Computed values

At the vdW-DF-cx level, PdIn₂ (No. 140) (-1.6% (100) biaxial strain) shows a near-Fermi-level density of states (DOS, window half-width ≈ 0.2 eV) of 0.388 states/eV per atom.